First-principles data

DFT-r2SCAN predicts that Sr13Ni2 (P-1, no. 2) has a bulk modulus B0 of 14 GPa.
DFT-r2SCAN predicts that ordered Rb0.5K0.5PbF3 (Amm2, no. 38) has an atomic volume of 20.7 Å^3/atom.